DFT results

## wurtzite GaN, In_{Ga}-V_{Ga} associate, charge 0, spin 3/2, about Cs symmetry, nucleus: Ga with 4 N at 1.92 to 1.94 Å, 1.94 Å from the atom with the most spin, mean of 2 alike
HSE06 results
⁶⁹Ga nuclear quadrupole coupling eQV_zz/h: 12.4 MHz
nuclear quadrupole coupling asymmetry η: 0.31
net spin within the atom's Voronoi cell: -0.005 electrons
local s-channel spin population (PAW-sphere projection): -0.006 electrons
p-projected spin magnetization within the atom's PAW sphere: -0.010 electrons
integrated d spin density inside the atomic PAW sphere: 0.009 electrons

## β-Ga2O3 (space group C2/m), S on O's site, charge +1, spin 1/2, on the O site with 3 Ga at a mean 1.91 Å, about C1 symmetry, nucleus: Ga with 3 O at 1.80 to 1.83 Å and 1 S at 2.22 Å, 2.22 Å from the atom with the most spin
HSE06 results
remark: this charge is never the stable one
⁶⁹Ga nuclear quadrupole coupling eQV_zz/h: 30.4 MHz
nuclear quadrupole coupling asymmetry η: 0.41
net spin within the atom's Voronoi cell: 0.000 electrons
local s-channel spin population (PAW-sphere projection): -0.002 electrons
p-projected spin magnetization within the atom's PAW sphere: -0.005 electrons
integrated d spin density inside the atomic PAW sphere: 0.002 electrons